At the hybrid DFT (HSE06) level, the (Sn_Ga + Mn_Ga) complex in wurtzite GaN (charge +1, spin 2, about C1 symmetry, nucleus: Ga with 4 N at 1.94 to 1.95 Å, 3.11 Å from the atom with the most spin) (remark: the isotropic part lacks core polarization) shows a Fermi contact term for ⁶⁹Ga of 14.4 MHz and a dipolar hyperfine coupling T(⁶⁹Ga) (A∥ = A_iso + 2T) of 0.95 MHz.